Computed values

When PtZnAl$_2$ (P$\bar{3}$m1) is calculated with PET-OMAD-S (machine-learned potential), the shear modulus (Hill average) is 17.38 GPa, the Young's modulus (Hill average) is 48.41 GPa, the elastic constant C11 is 74.33 GPa, the elastic constant C12 is 61.67 GPa, the elastic constant C13 is 61.38 GPa and the elastic constant C33 is 230.4 GPa.